Simulation summary

crystal	system	method	remark	segregation energy relative to a substitutional site in bulk Mo (negative = favorable segregation) [eV]
V impurity at the bcc-Mo Σ11(332)[1-10] STGB	solute swapped for a Mo atom 1.9 Å from the plane of the boundary, one per 0.93 nm² of boundary area	r²SCAN	this method missed its lab check	0.09